First-principles data

monoclinic HfO2 (No. 14), Li–Sr complex (Li_i–Sr_Hf), net spin moment: 0 μB for charge +1, 1 μB for charge 0
functional: r2SCAN
remark: one charge is never the lowest (negative U); one vibration describes it poorly; such values missed their lab check
accepting-mode phonon energy ħΩ for charge state +1, along the +1/0 configuration coordinate: 54 meV
Huang–Rhys factor for lattice relaxation after the charge-state change +1 → 0, evaluated in charge state 0: 100
accepting-mode phonon energy ħΩ for charge state 0, along the +1/0 configuration coordinate: 39 meV

monoclinic ZrO2 (No. 14), Be replacing Zr, net spin moment: 1 μB for charge -1, 0 μB for charge -2
functional: HSE06
remark: it has rearranged away from the named sites; one charge is never the lowest (negative U); such values missed their lab check
accepting-mode phonon energy ħΩ for charge state -1, along the -1/-2 configuration coordinate: 36 meV
structural relaxation energy of the q = -2 state from the atomic positions of the q = -1 state: 1.53 eV
Huang–Rhys factor for lattice relaxation after the charge-state change -1 → -2, evaluated in charge state -2: 34
accepting-mode phonon energy ħΩ for charge state -2, along the -1/-2 configuration coordinate: 41 meV
emission linewidth at 0 K for electron capture by the -1 charge state: 0.66 eV